We ran r²SCAN on N1 Nb1 O2 Sr1 in I4cm ([110] axis strained by +1%, remaining dimensions unchanged) and found that its energy relative to the unstrained cell is 1.192 meV/atom and its uniaxial stress, positive in tension is 2.832 GPa.

We ran r2SCAN+rVV10 on Co2 Ru1 Ta2 V1 in C2/m and found that its density of states within about 0.2 eV of the Fermi level is 1.001 states/eV per atom.